According to DD-r2SCANH, SrAg₂Se₂ in P-3m1 has a calculated bandgap energy of 1.79 eV.
At the AM05 level, scheelite-type YVO₄ in I4₁/a (+2% [001] uniaxial strain) shows a calculated minimum direct band gap of 2.829 eV. In the lab, unstrained YVO4 (I41/amd) shows an optical gap of 4.0 eV (absorption edge, approximate).
According to HSE06, CaAs₂O₆ in C2/m has a calculated minimum direct band gap of 5.171 eV and a mh* (harmonic average over directions) of 2.534 m_e.
According to PBEsol, KBrF₂ in P6₃/mmc (keeping the RbBrF₂ lattice) (remark: without LO-TO splitting) has a top zone-centre optical mode of 495 cm^-1.
According to r²SCAN, davemaoite (CaSiO₃) in Pm-3m ((110)-plane biaxial strain: +4.5%, cell clamped out of plane) has a wavenumber of the lowest-lying optical phonon at the Brillouin zone centre (negative if imaginary) of 126.8 cm^-1, a ⟨ε∞⟩ of 3.623 and a directionally averaged long-wavelength refractive index of 1.903. Experimentally, unstrained CaSiO3 (phase not stated) has a refractive index of 1.62.
At the HSE06 level, Cu₃Ni₄Ge₂ in P-3m1 shows an enthalpy of formation of -0.16 eV/atom.
At the PET-OMat-S (machine-learned potential) level, V₃Mo₅ in P4/mmm (under an applied pressure of 16 GPa) shows a wavenumber of the lowest-lying optical phonon at the Brillouin zone centre (negative if imaginary) of 72.78 cm^-1.
According to PBEsol, CuScCl4 in I-4 (remark: doubtful: it relaxed to a cell whose proportions differ from the given one's by over 8%) has a static dielectric constant κ of 5.4.